First-principles data

Task: estimate the DFT (r2SCAN) result for the (110) surface of SrMg2Y in P4/mmm (13.9 Å film).
Answer: mean NN distance 3.329 Å, film thickness (nucleus to nucleus) 11.89 Å and shortest interatomic distance 3.171 Å

Task: estimate the hybrid DFT (HSE06) result for the (101) facet of calcium chloride in P4_2/mnm (13.9 Å slab).
Answer: mean NN distance 2.703 Å, film thickness (nucleus to nucleus) 12.46 Å and shortest interatomic distance 2.647 Å

Q: What does DFT (r2SCAN) give for the (100) surface of Sc2ZnAl2 in P4/mbm (13.1 Å film)?
A: The mean NN distance is 2.696 Å, the film thickness (nucleus to nucleus) is 12.17 Å and the shortest interatomic distance is 2.534 Å.

Q: What does DFT (r2SCAN) give for the (100) surface of SrPdP in I41md (6.3 Å film)?
A: The mean NN distance is 2.583 Å, the film thickness (nucleus to nucleus) is 4.716 Å and the shortest interatomic distance is 2.332 Å.

Q: What does DFT (r2SCAN) give for the (11-20) facet of BaHfAs2 in R-3m (4.0 Å slab)?
A: The mean NN distance is 2.761 Å, the film thickness (nucleus to nucleus) is 2.575 Å and the shortest interatomic distance is 2.594 Å.

Q: What does hybrid DFT (HSE06) give for the (100) facet of ordered In0.4Al0.6N in C2 (3.6 Å slab)?
A: The mean NN distance is 1.913 Å, the film thickness (nucleus to nucleus) is 2.832 Å and the shortest interatomic distance is 1.686 Å.

Q: What does hybrid DFT (HSE06) give for the (010) facet of Ag2SiSe3 in P2_1/c (6.9 Å slab)?
A: The mean NN distance is 2.347 Å, the film thickness (nucleus to nucleus) is 5.684 Å and the shortest interatomic distance is 2.161 Å.

Task: estimate the DFT (PBEsol) result for a (11-20) thin film of Rb4BeP2 (roughly 9 angstroms thick, using the ordered phase's crystallographic axes, outermost beryllium atoms replaced by cadmium).
Answer: mean NN distance 2.820 Å, height difference Δz between the highest and lowest atoms 6.195 Å and distance from a substituted site to the nearest host atom in the film 2.374 Å

Task: estimate the DFT (r2SCAN) result for the (11-20) facet of SrRhF6 in R-3m (3.6 Å slab).
Answer: mean NN distance 1.988 Å, film thickness (nucleus to nucleus) 2.578 Å and shortest interatomic distance 1.905 Å

Q: What does DFT (r2SCAN) give for the (010) facet of Pb3SnSe4 in C2/m (10.7 Å slab)?
A: The mean NN distance is 2.888 Å, the film thickness (nucleus to nucleus) is 8.539 Å and the shortest interatomic distance is 2.761 Å.

Task: estimate the DFT (PBEsol) result for a (0001) thin film of Pd3Cu (t ≈ 9 Å, outermost Cu atoms replaced with Zn).
Answer: mean NN distance 2.668 Å, height difference Δz between the highest and lowest atoms 6.690 Å and distance from a substituted site to the nearest host atom in the film 2.679 Å

Task: estimate the DFT (r2SCAN) result for the (100) facet of TaNbWSi6 in Fmm2 (9.2 Å slab).
Answer: mean NN distance 2.573 Å, film thickness (nucleus to nucleus) 7.076 Å and shortest interatomic distance 2.479 Å

Q: What does DFT (PBEsol) give for the (101) facet of NdZnAsO in P4/nmm (3.6 Å slab)?
A: The mean NN distance is 2.277 Å, the film thickness (nucleus to nucleus) is 2.340 Å and the shortest interatomic distance is 2.169 Å.

Q: What does DFT (PBEsol) give for the (11-20) surface of NaNdSe2 in R-3m (6.3 Å film)?
A: The mean NN distance is 2.843 Å, the film thickness (nucleus to nucleus) is 4.208 Å and the shortest interatomic distance is 2.795 Å.

Q: What does DFT (r2SCAN) give for the (110) surface of TiIrCuAl in F-43m (10.7 Å film)?
A: The mean NN distance is 2.560 Å, the film thickness (nucleus to nucleus) is 8.661 Å and the shortest interatomic distance is 2.482 Å.

Q: What does DFT (r2SCAN) give for the (100) facet of LaY2Sc2 in P4/mbm (9.1 Å slab)?
A: The mean NN distance is 3.255 Å, the film thickness (nucleus to nucleus) is 7.821 Å and the shortest interatomic distance is 3.063 Å.

Task: estimate the hybrid DFT (HSE06) result for the (100) surface of Sr2OTe in Cmcm (10.6 Å film).
Answer: mean NN distance 2.560 Å, film thickness (nucleus to nucleus) 8.789 Å and shortest interatomic distance 2.219 Å

Q: What does DFT (PBEsol) give for a (10-10) thin film of chromium monogermanide (t ≈ 12 Å, outermost Ge atoms replaced with Pb)?
A: The mean NN distance is 2.413 Å, the height difference Δz between the highest and lowest atoms is 11.40 Å and the distance from a substituted site to the nearest host atom in the film is 2.762 Å.

Q: What does hybrid DFT (HSE06) give for the (010) facet of ordered Mg0.5Cd0.5Te in Cm (9.2 Å slab)?
A: The mean NN distance is 2.762 Å, the film thickness (nucleus to nucleus) is 7.367 Å and the shortest interatomic distance is 2.734 Å.

Q: What does DFT (r2SCAN) give for the (001) facet of Ti5Mo in P-1 (6.6 Å slab)?
A: The mean NN distance is 2.590 Å, the film thickness (nucleus to nucleus) is 4.192 Å and the shortest interatomic distance is 2.560 Å.

Task: estimate the DFT (r2SCAN) result for the (11-20) facet of CdSn2As2 in R-3m (4.0 Å slab).
Answer: mean NN distance 2.636 Å, film thickness (nucleus to nucleus) 2.145 Å and shortest interatomic distance 2.633 Å

Task: estimate the DFT (r2SCAN) result for the (110) surface of NiSi in P4/mmm (9.2 Å film).
Answer: mean NN distance 2.406 Å, film thickness (nucleus to nucleus) 7.444 Å and shortest interatomic distance 2.349 Å

Task: estimate the r2SCAN+D3(BJ) result for a two-dimensional crystal of zirconium ditelluride in P6_3mc (1-layer slab).
Answer: mean NN distance 2.908 Å, height difference Δz between the highest and lowest atoms 3.542 Å and lattice parameter a 3.995 Å

Q: What does DFT (r2SCAN) give for the (0001) facet of Sc4IrCo2 in R-3m (14.2 Å slab)?
A: The mean NN distance is 2.661 Å, the film thickness (nucleus to nucleus) is 12.51 Å and the shortest interatomic distance is 2.654 Å.

Task: estimate the hybrid DFT (HSE06) result for the (100) facet of MgBeSn2As4 in I-4 (8.7 Å slab).
Answer: mean NN distance 2.429 Å, film thickness (nucleus to nucleus) 8.589 Å and shortest interatomic distance 2.283 Å

Task: estimate the DFT (r2SCAN) result for the (100) facet of MoCoP in Pnma (5.7 Å slab).
Answer: mean NN distance 2.259 Å, film thickness (nucleus to nucleus) 5.498 Å and shortest interatomic distance 2.135 Å

Task: estimate the DFT (PBEsol) result for the (110) facet of Pd2P in Cmc2_1 (7.9 Å slab).
Answer: mean NN distance 2.296 Å, film thickness (nucleus to nucleus) 6.680 Å and shortest interatomic distance 2.256 Å

Q: What does DFT (PBEsol) give for a (010) thin film of BaIr2Sn2 (roughly 12 angstroms thick, using the ordered phase's crystallographic axes, outermost tin atoms replaced by silicon)?
A: The mean NN distance is 2.612 Å, the height difference Δz between the highest and lowest atoms is 9.376 Å and the distance from a substituted site to the nearest host atom in the film is 2.220 Å.

Q: What does DFT (r2SCAN) give for the (110) facet of Au8Ag in I4/mmm (12.2 Å slab)?
A: The mean NN distance is 2.888 Å, the film thickness (nucleus to nucleus) is 10.24 Å and the shortest interatomic distance is 2.869 Å.

Q: What does DFT (r2SCAN) give for the (110) facet of AuSn in P4/mmm (4.9 Å slab)?
A: The mean NN distance is 2.907 Å, the film thickness (nucleus to nucleus) is 2.826 Å and the shortest interatomic distance is 2.907 Å.

Task: estimate the HSE06+D3 result for a sheet of BiSeBr in P63mc (1 layer).
Answer: mean NN distance 2.907 Å, height difference Δz between the highest and lowest atoms 3.429 Å and lattice parameter a 4.134 Å

Task: estimate the hybrid DFT (HSE06) result for the (010) surface of GaAl2As3 in Pmn21 (12.1 Å film).
Answer: mean NN distance 2.438 Å, film thickness (nucleus to nucleus) 10.48 Å and shortest interatomic distance 2.421 Å